Computed values

compound  symmetry  functional  remark  result  expt.
MnFeO2(OH)2  P1  r²SCAN+U+rVV10  -  atomic volume 9.2 Å³ per atom  -
TlCaI3  Cmcm  vdW-DF-cx  -  ρ 5.41 g/cm3; signed distance to the hull of all other phases (positive above) -2 meV atom⁻¹  -
UO2Cl2 (uranyl chloride)  Imma  r²SCAN+U  -  formation energy per atom -2.48 eV atom⁻¹  UO2Cl2 (orthorhombic, Pnma): formation enthalpy = -1252 kJ/mol (298 K)
Nb4Fe3  P6/mmm  DFT-r2SCAN  -  computed energy gap 0.00 eV  -
HgPtF6  R-3  DFT-r2SCAN  -  formation energy per atom -1.59 eV atom⁻¹  -
Li2CoMnO4  P2/m  r²SCAN+U  -  atomic volume 8.8 Å³ per atom  -
Rb2SmTiSe4  R-3m  r²SCAN+rVV10  4f moments left out  largest atomic magnetic moment 0.88 Bohr magnetons; saturation magnetization 0.00 T; E(lowest non-FM order) − E(FM) -3 meV per magnetic atom  -
Eu2Pd4CuAu  P4/mmm  DFT-r2SCAN  -  formation energy per atom -0.52 eV atom⁻¹  -
NaLi4BaSb3  P4/mmm  r²SCAN+rVV10  -  ρ 4.31 g/cm3; atomization energy per atom 2.85 eV atom⁻¹; DOS(EF) 0.029 per eV per atom  -
BaZnO2 (barium zincate)  P3121  DFT-PBE  -  net magnetization 0.00 μ_B/atom  -
FeCoP  P-62m  DFT-r2SCAN  -  ρ 7.50 g/cm3; signed distance to the hull of all other phases (positive above) 15 meV atom⁻¹; atomization energy per atom 4.68 eV atom⁻¹; DOS(EF) 0.46 per eV per atom  -
Na2Cu2PH  Pmmn  DFT-HSE06  -  formation energy per atom -0.18 eV atom⁻¹  -
Sr2BiOsO6  C2/m  DFT-r2SCAN  -  net magnetization 0.00 μ_B/atom  -
27R-silicon carbide  -  DFT-PBE  -  ρ 3.17 g/cm3; signed distance to the hull of all other phases (positive above) 3 meV atom⁻¹; atomization energy per atom 6.41 eV atom⁻¹  density = 3.21 g/cm³ (27R); SiC (phase not stated): cohesive energy = 1227 kJ/mol (0 K)
Cs2MnF4  I4/mmm  r²SCAN+U fit to orders, Monte Carlo  -  Néel temperature from energy mapping 27 K  -
MnNbO4  P-1  DFT-r2SCAN  -  ρ 5.33 g/cm3; atomization energy per atom 6.07 eV atom⁻¹  MnNbO4 (rutile, P42/mnm): density = 5.02 g/cm³ (293 K, pycnometry)
Li2CoZrO4  I-4m2  r²SCAN+U  -  net magnetization 0.00 μ_B/atom  -
NiMn12Cl21F5  P1  r²SCAN+U+rVV10  -  atomic volume 21.7 Å³ per atom  -
Sr2Zn2As3  C2/m  DFT-r2SCAN  -  net magnetization 0.00 μ_B/atom  -
SrCd2P2  P-3m1  HSEsol  -  net magnetization 0.00 μ_B/atom  -
NaB2AsO6  I41/a  DFT-r2SCAN  -  net magnetization 0.00 μ_B/atom  -
NaSnBi  P63mc  DFT-HSE06  -  ρ 5.78 g/cm3  -
Sr2MnTaO6  I4/m  DFT-r2SCAN  -  net magnetization 0.00 μ_B/atom  -
RuOF  Pmn21  DFT-r2SCAN  -  net magnetization 0.00 μ_B/atom  -